We ran r²SCAN with HSE06 band edges on the point defect Rh(In) in indium gallium zinc oxide (ZnInGaO4) (No. 160) (chemical potentials referenced to the elemental phases) (remark: not checked against measurements) and found that its formation energy for E_F in the middle of the band gap is 2.51 eV and its stable charge state q at midgap E_F is 0.00 e. When Pt5TlP (No. 123) (r²SCAN geometry) is calculated with LAK + Boltzmann transport with a constant relaxation time (remark: the same calculation in r2SCAN missed its lab check on Hall coefficients for a constant mean free path; a component's sign depends on the scattering that is assumed), the 295 K ordinary Hall coeff. (low field, B along a, − for electrons, + for holes) is 5.58 ×10⁻¹⁰ m³/C, the ordinary weak-field Hall coefficient at 295 K with the field along the c axis (negative for electron-like carriers) is 9.44 ×10⁻¹⁰ m³/C and the direction-averaged ordinary low-field Hall coefficient R_H at 295 K (negative for electrons) is 6.87 ×10⁻¹⁰ m³/C. We ran HSE06 on O_i in an Pt(111)/a-ZrO2/Pt(111) stack (interface #1, 1.1 Å from the electrode's outermost atomic layer, 9.9×10¹³/cm²) (remark: one site in one model; run without spin; only its sign was checked against measurements) and found that its electron barrier shift (positive for an increase in effective work function) is 0.00 eV. We ran rev-vdW-DF2 on Sb_W in free-standing monolayer 2H-WSe2 (remark: such values missed their lab check) and found that its ε(−1/−2) − E_v is 1.97 eV, its E_c − ε(−1/−2) is -0.37 eV and its (-1/-2) charge transition level relative to the vacuum level is -3.34 eV. We ran BEEF-vdW on rescaled rev-vdW-DF2 geometries on outward diffusion of C at the Al/Sc-terminated Al3Sc(111) surface (1.1 C atoms/nm², from its most stable site 2.15 to 4.3 Å deep to that up to 2.15 Å deep) (remark: not checked against measurements; run without spin, though it may be magnetic) and found that its effective barrier for the overall process, ZPE not included is 1.69 eV. When an O atom (neighbours Ga at 1.87 Å (which has 4 O), Ga at 1.89 Å (3 O), Ga at 2.00 Å (4 O); 2.84 Å from the defect) at an O vacancy (charge +1; the missing O was bonded to 3 Ga; nearest metals Ga at 1.7 Å, Ga at 1.9 Å, Ga at 2.6 Å, Zn at 3.4 Å and Ga at 3.4 Å) in a-In–Ga–Zn–O with cation ratio In:Ga:Zn = 1:4:1 is calculated with HSE06 on r²SCAN geometries (remark: a learned potential made the glass; this form is never the stable one in HSE06), the s contribution to the local spin moment in the PAW sphere is 0.008 electrons and the on-site p spin magnetisation within the PAW radius is 0.085 electrons. We ran HSE06 on an adatom of S on free-standing monolayer 1T-HfS2 (remark: a charge is only barely stable) and found that its most stable charge state for E_F at midgap is 0.00 e, its maximum stable charge state is 2 e and its most negative stable charge state is -2 e. We ran HSE06 on H adatom defect on a suspended 1T-PtS2 monolayer (remark: not checked against measurements) and found that its binding energy of the free neutral atom to the sheet (positive if bound) is 1.50 eV. When an isolated pair of neutral He and Tl atoms (lowest electronic state found, spin-unrestricted) is calculated with scalar-relativistic CCSD(T) (remark: unlike r2SCAN's), the N_α − N_β at R = 0.6 Å is 1. We ran r2SCAN on the point defect V(Si) in zinc-blende SiGe (ordered alloy, total magnetic moment 3 μB for q = -1 and 2 μB for q = -2) (remark: the spin is unsure; such values missed their lab check) and found that its free-to-bound emission linewidth at 0 K (electron capture in charge state -1) is 0.06 eV and its emission bandwidth at 0 K for hole capture by a center of charge -2 is 0.09 eV. We ran LAK on r²SCAN geometries on an O atom (of a hydroxyl; neighbours Zn at 1.97 Å (which has 4 O), Zn at 2.05 Å (4 O), Zn at 2.06 Å (4 O); H at 0.980 Å; 0.98 Å from the defect) at interstitial H (charge -1; as a hydroxyl; nearest metals Zn at 2.5 Å, Zn at 2.6 Å, Zn at 2.7 Å, Zn at 3.0 Å and Zn at 3.0 Å) in non-crystalline Ga-Zn oxide of metal composition Ga:Zn = 1:5 (remark: such values missed their lab check; a learned potential made the glass; it may ionize in a larger cell; metals trap two of the electrons, and in HSE06 such forms are almost never as stable as charge +1) and found that its C_Q (e²qQ/h) of ¹⁷O is -5.74 MHz and its η (EFG) is 0.23. We ran PBE0-D3(BJ)//ωB97X-D3(BJ) on the gas-phase ion-pair formation e⁻ + SeO2Cl → SeO2⁺ + Cl⁻ + e⁻ (remark: not checked against measurements) and found that its 0 K thermochemical limit for the reaction is 8.86 eV. When Si3N4 (P63/m) (β-Si3N4-type structure, in shear on (11-20) along [0001], other stresses relaxed) is calculated with HSE06 on r²SCAN geometries (remark: on a coarse k-mesh that may miss the band edges), the band-gap energy at the highest point of the r2SCAN stress–strain curve is 4.45 eV. We ran harmonic transition-state theory on rev-vdW-DF2 on the loss of one H atom from adsorbed RuH2(PF3) to the Ru(0001) surface, leaving RuH(PF3)* and H* (remark: this method missed its lab check on barriers; a bond is so stretched that an adsorbate may be little more than its pieces; a ligand is bound by another atom than usual; the barrier may be too low, as DFT didn't follow the whole path) and found that its lg(k_rev/s⁻¹) at 300 °C, site-normalised, unit coverages is 8.0. We ran r²SCAN ΔSCF on a Zn atom (neighbours O at 1.90, 1.94, 1.99 and 2.02 Å; nearest metal Zn at 2.95 Å; 2.53 Å from the defect) at interstitial H (charge +1; as a hydroxyl; nearest metals Ga at 2.4 Å, Zn at 2.5 Å, Zn at 2.6 Å, Zn at 3.1 Å and Ga at 3.2 Å) in amorphous In-Ga-Zn oxide (In:Ga:Zn = 5:1:3) (remark: not checked against measurements; a learned potential made the glass; includes a lasting rearrangement of the glass; without the cell's charged background, about 0.2 eV higher per unit of positive charge) and found that its Zn 2p core-level shift (CLS) from the mean Zn binding energy in the pristine film is 0.05 eV. When initially bare GaAs(110), after adsorbing 11.8 Cl per nm² (1.35 nm² cell) is calculated with r²SCAN+rVV10 (remark: a rebuilt layer, which a real surface needn't reach), the avg. Bader partial charge, added Cl on 1 Ga is -0.57 e and the mean Cl-Ga bond length for added chlorine bonded to 1 Ga is 2.139 Å.